First-principles data

r2SCAN+rVV10//rev-vdW-DF2 predicts that RuHF₄* + H* -> RuF₄* + H₂* on Ru (0001) (remark: this method puts whole depositions too far uphill) has an energy of reaction with all species adsorbed separately of 0.30 eV.